First-principles data

Zr4MoN4 in I4/m by PET-MAD-S 1.6 (machine-learned potential) → V/N 12.8 Å³ per atom
B₅AlSb₃As₃ in P3m1, trigonal by DFT-PBEsol → formation energy per atom 0.28 eV per atom